Sr5Ag5Zn2 in C2/m; r²SCAN; worst-axis ρ$_{0λ}$: 24.9 ×10⁻¹⁶ Ω m²
Sn$_2$Pd$_6$As in P-62m, No. 189; r²SCAN; worst-axis ρ$_{0λ}$: 23.9 ×10⁻¹⁶ Ω m²
Sn$_4$AuRh$_3$Ba$_2$ in P-4m2, No. 115; r²SCAN; worst-axis ρ$_{0λ}$: 48.8 ×10⁻¹⁶ Ω m²
Co$_9$ZrLa$_2$ in R-3m, No. 166; r²SCAN; worst-axis ρ$_{0λ}$: 17.8 ×10⁻¹⁶ Ω m²; spin polarization of the current: 52 %
AgMgSc$_2$ in P4/mmm, No. 123; r²SCAN; worst-axis ρ$_{0λ}$: 19.9 ×10⁻¹⁶ Ω m²
Y$_2$Ge$_2$Bi in P4/mbm, No. 127; r²SCAN; worst-axis ρ$_{0λ}$: 23.0 ×10⁻¹⁶ Ω m²
Pt$_4$La$_2$Ge$_3$Si in P-4m2, No. 115; r²SCAN; worst-axis ρ$_{0λ}$: 39.9 ×10⁻¹⁶ Ω m²
AcRhRuO6 in P312; r²SCAN; worst-axis ρ$_{0λ}$: 349 ×10⁻¹⁶ Ω m²; spin polarization of the current: 100 %
Ta3Ru5 in Cmmm; r²SCAN; worst-axis ρ$_{0λ}$: 15.5 ×10⁻¹⁶ Ω m²
AlAu$_3$Nb$_{12}$ in Pmmm, No. 47; r²SCAN; worst-axis ρ$_{0λ}$: 21.8 ×10⁻¹⁶ Ω m²
Sc4CoAu in C2/c; r²SCAN; worst-axis ρ$_{0λ}$: 28.9 ×10⁻¹⁶ Ω m²
Mo$_6$Nb$_5$Zr in Immm, No. 71; r²SCAN; worst-axis ρ$_{0λ}$: 8.20 ×10⁻¹⁶ Ω m²